Simulation summary

DFT (r2SCAN) predicts that Ga4 La3 Mg2 (C2/m) has a nearest-neighbour spacing d(Ga–Ga) of 2.62 angstrom, a NN Mg–Ga separation of 2.71 angstrom and a NN La–Ga separation of 3.11 angstrom.

r2SCAN+rVV10 predicts that RbCaNpBr6 (P-31c) has a density-of-states mass of conduction electrons of 16 m0, a N_c at 300 K of 1.7e+21 per cm³, an energy separation to the next conduction band of the same spin of 0.00 eV, a separation between the spin-up and spin-down conduction band minima of 0.78 eV, a m*_DOS,h of 10 m0 and a 300 K effective density of valence-band states N_V of 8.1e+20 per cm³.

DFT (r2SCAN) predicts that Al6 Fe6 Sc1 (Immm) has a volume dependence of the magnetic moment, ∂ln m/∂ln V of 1.40 and a bulk modulus (K) of 128 GPa.

DFT (r2SCAN) gives CaRhAl4 (Pmma) (remark: metallic, and in good metals electrons carry most of the heat) a bulk modulus divided by modulus of rigidity of 1.52, a speed of longitudinal sound waves of 6.46 km s⁻¹, a shear sound velocity of 3.83 km s⁻¹, an average acoustic velocity of 4.24 km s⁻¹, a Debye temperature θ_D of 478 K and a minimum lattice thermal conductivity of 1.1 W m-1 K-1.